DFT results

When Ca4Ir2Zn3 [C2/m] is calculated with r2SCAN meta-GGA, the electron occupation of the 5d subshell per iridium atom is 8.8, the normalized first moment of the occupied Ir 5d projected density of states about E$_{F}$ is -2.12 eV, the electron occupation of the 3d subshell per zinc atom is 10 and the normalized first moment of the occupied Zn 3d projected density of states about E$_{F}$ is -7.14 eV.
We ran r2SCAN meta-GGA on Pd3Cu2Al [Cmmm] and found that its electron occupation of the 4d subshell per palladium atom is 9.4, its normalized first moment of the occupied Pd 4d projected density of states about E$_{F}$ is -3.45 eV, its electron occupation of the 3d subshell per copper atom is 9.8, its normalized first moment of the occupied Cu 3d projected density of states about E$_{F}$ is -2.39 eV, its electron occupation of the 3p subshell per aluminum atom is 2.2 and its normalized first moment of the occupied Al 3p projected density of states about E$_{F}$ is -4.25 eV.
We ran r2SCAN shifted to the HSE06 gap+SOC on Tl$_{4}$AtCl$_{3}$ [No. 65] and found that its refractive index along the a axis at 589 nm is 2.67, its index of refraction along b at a wavelength of 589 nm is 2.59 and its index of refraction along c at a wavelength of 589 nm is 2.67.
When La2Ni2Ga [C2/c] is calculated with r2SCAN meta-GGA, the ħω_p (intraband, unscreened) is 2.63 eV, the smallest principal Drude plasma energy ħω_p is 2.53 eV, the lowest volume plasmon energy E$_{p}$ is 12.42 eV, the −Re(ε)/Im(ε) at a wavelength of 633 nm is 0.03, the percentage of solar radiation absorbed by an opaque slab is 40 % and the visible light transmission (VLT) through a 10 nm film is 20 %.